{"formula": "Mo2C", "sg": "Pbcn", "case": "Cl migration by the interstitial mechanism", "xc": "DFT-r2SCAN", "remark": "not checked against measurements; the lowest interstitial has a host atom off its site, which may take a high barrier to reach; in the undisturbed crystal it would dissolve less, bind to vacancies more strongly and perhaps move faster; the small cell strains the saddle, raising its energy; reaching this path from the most stable site may cost more", "energy barrier to diffusion parallel to the (010) plane uncorrected for zero-point vibrations [eV]": 2.23, "ZPE-corrected diffusion barrier in the (010) plane [eV]": 2.21}
{"formula": "zirconium disilicide", "sg": "Cmcm, no. 63", "case": "F interstitial migration", "xc": "RPBE on rescaled r²SCAN geometries", "remark": "not checked against measurements", "energy barrier to diffusion parallel to the (010) plane uncorrected for zero-point vibrations [eV]": 0.49, "activation energy for migration in the (010) plane including r2SCAN zero-point energy [eV]": 0.46}